4H-SiC (P6$_3$mc, no. 186), B at an interstitial site, overall spin moment 0 μB when the defect charge is +3, 1 μB when it is +2, metastable arrangement when it is +2 by DD-r²SCAN (remark: from an extrapolated curve; such values missed their lab check) -> Franck–Condon shift d$_{FC}$ in charge state +2, from the geometry of charge state +3 1.56 eV
beta-Si3N4 (P63/m), interstitial O, net spin 1 μB at charge +1 and 0 μB at charge 0, in a metastable form at charge 0 by DD-r²SCAN (remark: such values missed their lab check) -> Franck–Condon shift d$_{FC}$ in charge state +1, from the geometry of charge state 0 1.03 eV, Huang–Rhys factor in charge state +1, starting from the geometry of charge state 0 14, 1D effective phonon energy ħΩ, charge +1, +1/0 CCD 64 meV, Franck–Condon shift d$_{FC}$ in charge state 0, from the geometry of charge state +1 1.19 eV, Huang–Rhys factor in charge state 0, starting from the geometry of charge state +1 16, 1D effective phonon energy ħΩ, charge 0, +1/0 CCD 70 meV
monoclinic HfO2 (P21/c), Be on Hf's site, net spin 0 μB at charge 0 and 1 μB at charge -1, in a metastable form at charge 0 by HISS (remark: it has rearranged away from the named sites; the same atoms are lower as another defect; a lower electronic state was found; one charge is never the lowest (negative U); such values missed their lab check) -> Franck–Condon shift d$_{FC}$ in charge state 0, from the geometry of charge state -1 3.00 eV, Huang–Rhys factor in charge state 0, starting from the geometry of charge state -1 54, 1D effective phonon energy ħΩ, charge 0, 0/-1 CCD 54 meV, 1D effective phonon energy ħΩ, charge -1, 0/-1 CCD 30 meV
Ge-I, native Ge interstitial, spin-polarized, total moment 0 μB at charge state +2 and 1 μB at charge state +1 by hybrid DFT (HSE06) (remark: one charge is never the lowest (negative U); such values missed their lab check) -> Franck–Condon shift d$_{FC}$ in charge state +2, from the geometry of charge state +1 1.07 eV
diamond cubic Si, Sb–vacancy pair (Sb$_\text{Si}$–V$_\text{Si}$), overall spin moment 1 μB when the defect charge is 0, 0 μB when it is -1, metastable arrangement when it is 0 by DFT (r2SCAN) (remark: the spin is unsure; may be a broken-symmetry spin state; it has rearranged away from the named sites; a lower electronic state was found; such values missed their lab check) -> Franck–Condon shift d$_{FC}$ in charge state 0, from the geometry of charge state -1 0.14 eV, Franck–Condon shift d$_{FC}$ in charge state -1, from the geometry of charge state 0 0.39 eV
monoclinic InGaZnO$_4$ (P2/m, no. 10), Al-vacancy pair (Al$_\text{Ga}$–V$_\text{O}$), with an ordered cation distribution, O site with local environment 1 Ga + 3 In, mean neighbour distance 2.15 Å, net spin moment 1 μB when the charge is +1 and 0 μB when it is 0, in a metastable geometry when it is 0 by hybrid DFT (HSE06) (remark: one charge is never the lowest (negative U); the pair isn't bound at some charges; from an extrapolated curve; such values missed their lab check) -> Franck–Condon shift d$_{FC}$ in charge state 0, from the geometry of charge state +1 0.71 eV, Huang–Rhys factor in charge state 0, starting from the geometry of charge state +1 27
monoclinic HfZrO$_4$ (Pc, no. 7), substitutional W on the Hf site, spin-polarized, total moment 2 μB at charge state -2 and 1 μB at charge state -3 by hybrid DFT (HSE06) (remark: one charge is never the lowest (negative U); from an extrapolated curve; such values missed their lab check) -> Franck–Condon shift d$_{FC}$ in charge state -3, from the geometry of charge state -2 1.37 eV, Huang–Rhys factor in charge state -3, starting from the geometry of charge state -2 67
alpha-quartz SiO$_2$, Pt at an interstitial site, overall spin moment 1 μB when the defect charge is -1, 0 μB when it is -2, metastable arrangement when it is -2 by hybrid DFT (HSE06) (remark: one charge is never the lowest (negative U); such values missed their lab check) -> Franck–Condon shift d$_{FC}$ in charge state -1, from the geometry of charge state -2 1.27 eV, Huang–Rhys factor in charge state -1, starting from the geometry of charge state -2 59, 1D effective phonon energy ħΩ, charge -1, -1/-2 CCD 17 meV, Franck–Condon shift d$_{FC}$ in charge state -2, from the geometry of charge state -1 1.86 eV, Huang–Rhys factor in charge state -2, starting from the geometry of charge state -1 67, 1D effective phonon energy ħΩ, charge -2, -1/-2 CCD 24 meV
wurtzite GaN, Cd-vacancy pair (Cd$_\text{Ga}$–V$_\text{N}$), spin-polarized, total moment 1 μB at charge state +1 and 0 μB at charge state 0 by hybrid DFT (HSE06) (remark: one charge is never the lowest (negative U); such values missed their lab check) -> Franck–Condon shift d$_{FC}$ in charge state +1, from the geometry of charge state 0 0.70 eV, Huang–Rhys factor in charge state +1, starting from the geometry of charge state 0 30, 1D effective phonon energy ħΩ, charge +1, +1/0 CCD 19 meV, Franck–Condon shift d$_{FC}$ in charge state 0, from the geometry of charge state +1 0.85 eV, Huang–Rhys factor in charge state 0, starting from the geometry of charge state +1 31, 1D effective phonon energy ħΩ, charge 0, +1/0 CCD 24 meV
bixbyite In$_2$O$_3$ (Ia$\bar{3}$, no. 206), native O interstitial, spin-polarized, total moment 1 μB at charge state +1 and 0 μB at charge state 0 by DD-r²SCAN (remark: such values missed their lab check) -> Franck–Condon shift d$_{FC}$ in charge state +1, from the geometry of charge state 0 1.25 eV, Huang–Rhys factor in charge state +1, starting from the geometry of charge state 0 33, 1D effective phonon energy ħΩ, charge +1, +1/0 CCD 34 meV, Franck–Condon shift d$_{FC}$ in charge state 0, from the geometry of charge state +1 1.58 eV, Huang–Rhys factor in charge state 0, starting from the geometry of charge state +1 39, 1D effective phonon energy ħΩ, charge 0, +1/0 CCD 39 meV
wurtzite AlN (P6$_3$mc, no. 186), substitutional Sn on the Al site, spin-polarized, total moment 1 μB at charge state 0 and 0 μB at charge state -1 by hybrid DFT (HSE06) (remark: one charge is never the lowest (negative U); such values missed their lab check) -> Franck–Condon shift d$_{FC}$ in charge state 0, from the geometry of charge state -1 1.27 eV, Franck–Condon shift d$_{FC}$ in charge state -1, from the geometry of charge state 0 1.35 eV